Simulation summary

Formula  Space group  System  Functional  Remark  Result
the gas-phase dissociation Y(OH)(OEt)2 → Y(OH)(OEt) + OEt  -  -  PBE0-D3(BJ)//ωB97X-D3(BJ)  not checked against measurements; a structure keeps a stray imaginary mode  D_0 4.47 eV
amorphous 4:2:3 indium-gallium-zinc oxide  -  15 O atoms (those within 4 Å of the defect) at an O vacancy holding one H (charge -1; as H on metal; the missing O was bonded to 1 In, 1 Ga and 2 Zn; nearest metals Zn at 1.6 Å, Ga at 1.7 Å, Zn at 2.0 Å, In at 2.6 Å and Zn at 3.2 Å)  r2SCAN meta-GGA  not checked against measurements; a learned potential made the glass; it may ionize in a larger cell; metals trap two of the electrons, and in HSE06 such forms are almost never as stable as charge +1; without the cell's charged background, about 0.2 eV higher per unit of positive charge  average initial-state O 1s core-level binding energy shift relative to the same atoms in the defect-free structure -0.11 eV
the aqueous cleavage of the Si-N bond of Si(NH2)2(OH)-NHSiH3 (a cluster model of silicon nitride) by H3PO4  -  6 further explicit waters, etchant at 1 mol/L, associative path  PBE0-D3(BJ)/SMD//B3LYP-D4  this method missed its lab check  product-complex free energy at 25 °C, referenced to the free reactants -94.3 kJ/mol
amorphous In-Ga-O with In:Ga = 1:2  -  undefected host, quenched structure no. 4  HSE06 ΔSCF on r2SCAN geometries  such values missed their lab check; a learned potential made the glass  shift in mean XPS binding energy difference (O 1s − In 3d), referenced to crystalline In2O3 0.12 eV; shift in the mean binding-energy separation (O 1s minus Ga 2p) with respect to crystalline β-Ga2O3 -0.29 eV
gaseous Fe(C17H29)(P5) (C17H29 has SMILES CC(C)(C)c1cc(C(C)(C)C)[c-](C(C)(C)C)c1)  -  from the crystal with space group P21/c, 4 formula units per primitive cell  rev-vdW-DF2  -  total dipole moment 4.51 D; average Fe-P bond distance 2.377 Å; average Fe-C bond distance 2.096 Å
cubic Y2O3  Ia-3  N on the O site paired with N on the O site, charge +2, spin 1, about C2 symmetry, nucleus: O with 4 Y at 2.20 to 2.35 Å, 4.61 Å from the atom with the most spin, mean of 2 alike  DD-PBE0 on HSE06 geometries  -  Fermi contact hyperfine coupling a_iso of ¹⁷O -1.01 MHz; anisotropic part b of the ¹⁷O hyperfine interaction (A∥ = a_iso + 2b) -0.34 MHz; ¹⁷O nuclear quadrupole coupling e²Qq/h -0.80 MHz; N↑ − N↓ in the atom's Voronoi cell 0.004 electrons
S diffusion toward the bulk at the Ru(10-10) surface  -  1.4 S atoms/nm² coverage, out of the favoured surface site into the favoured site 2.15 to 4.3 Å below the surface  RPBE on rescaled rev-vdW-DF2 geometries  not checked against measurements; the saddle leads to a state with a displaced host atom  energy barrier for the entire pathway, neglecting zero-point vibrational energy 6.32 eV
a-InGaZnO4 obtained at a quenching rate of 3 K ps⁻¹  -  Zn atom (bonded to 4 O; to 5 O without the defect; 2.20 Å from the defect) at an O vacancy holding two H (charge +2; as one H on metal and a hydroxyl; the missing O was bonded to 2 In and 2 Zn; nearest metals In at 2.1 Å, In at 2.1 Å, Zn at 2.2 Å, Zn at 2.5 Å and Ga at 3.4 Å)  r2SCAN meta-GGA  not checked against measurements; a learned potential made the glass; without the cell's charged background, about 0.2 eV higher per unit of positive charge; with the core hole its sign may differ  initial-state Zn 1s core-level binding energy shift relative to the Zn average in the defect-free film 0.58 eV; initial-state Zn 1s core-level binding energy shift relative to the same atom in the defect-free structure 1.02 eV
reactant complex of the gas-phase protolysis Ta((CH3)3CN)(N(CH3)2)3 + CH3CH(CH3)OH → Ta(CH3CH(CH3)O)((CH3)3CN)(N(CH3)2)2 + HN(CH3)2  -  total electron spin 0  ωB97M-V//ωB97X-D3(BJ)  not checked against measurements  enthalpy at 298 K with respect to the infinitely separated reactants -34.7 kJ/mol
pristine ZrN(100)  -  ordered monolayer of the thiol C6H6S (R-SH → RS* + ½ H2, R = phenyl), Γ = 3.18 molecules nm⁻², 1/cell  rev-vdW-DF2  not checked against measurements  reaction energy per molecule relative to the uncoated surface and gas-phase molecules (negative = favorable) -2.38 eV; area-normalised energy of reaction between the uncoated substrate and the vapour (negative when exothermic) -7.6 eV/nm²; WF of the uncoated surface 2.73 eV
hydroxylated monoclinic ZrO2(-111) surface (4.5 bridging OH/nm²)  -  surface Zr atom (bonded to 6 O, and to O of the adsorbate; 1.6 Å below the adsorbate-free surface's top heavy atom) beside intact adsorbed N2O, adsorbate coverage of 0.75 per nm²  r2SCAN on r2SCAN+rVV10 geometries  -  ground-state QTAIM charge of Zr 2.63 e; final-state Bader charge of Zr, including the core-hole charge 2.69 e
N1 Nb2  P-31m  magnesium impurity atoms dissolved, element-rich limits at μ_i = μ_i(pure element) or where a vacancy formation energy reaches zero, other compounds neglected  r2SCAN meta-GGA  not checked against measurements  equilibrium E_a for interstitial diffusion from the ground-state site, Nb-rich 6.91 eV; equilibrium E_a for interstitial diffusion from the ground-state site, N-rich 8.49 eV